Calculated properties

At the PBEsol level, ordered K0.5Na0.5TaO3 (#38) ((100)-plane biaxial strain: +1.5%) shows an energy relative to the unstrained structure of 6.248 meV atom⁻¹.

At the LDA level, Ba5Bi2OSe (#123) (remark: doubtful: it includes the strain energy of another functional's geometry) shows a formation energy per atom of -1.7 eV per atom.

According to r2SCAN, PdZn2Al (P63/mmc) has an average volume per atom of 15 Å^3/atom.

At the r2SCAN level, ordered Hf0.75Zr0.25Sb0.5As0.5 (#164) ((10-10)-plane biaxial strain: +3%) (remark: doubtful: the average over energy may be far from the value at the Fermi level itself, and can even change the other way) shows a density of electronic states g(E) within roughly 0.4 eV on either side of the Fermi level of 0.282 states/eV per atom.

At the MACE-MPA-0 (machine-learned potential) level, ordered In0.75Ga0.25As0.75P0.25 (#123) ((001)-plane biaxial strain: +1.2%) shows an energy relative to the unstrained structure of 2.703 meV atom⁻¹ and a mean biaxial stress (tension positive) of 1.600 GPa.

At the r2SCAN level, Cr2B3 (#63) shows a density of electronic states g(E) within roughly 0.2 eV on either side of the Fermi level of 0.584 states/eV per atom.

At the r2SCAN level, C10H8BrN3O2 (P21/m) (-1% biaxial strain in the (001) plane) (remark: doubtful: the k-points may have missed a band edge, or a crossing of bands) shows a mh* (harmonic average over directions) of 4.709 m_0.

At the PBEsol level, ZrRuCoGe (P-43m) shows a calculated band gap of 0.0 eV.

At the AFQMC level, cubic perovskite cesium magnesium fluoride (initialized in Pm-3m symmetry) shows a cohesive energy of 4.492 eV per atom.

According to SCAN, HfNi2Al5 (#139) (remark: doubtful: it includes the strain energy of another functional's geometry) has a formation energy per atom of -0.6 eV per atom.

According to vdW-DF3-opt1, MgTiH6 (#148) has a calculated band gap of 0.0 eV.

According to PBEsol, Nb4TiC3 (#194) has a density of electronic states g(E) within roughly 0.4 eV on either side of the Fermi level of 0.671 states/eV per atom.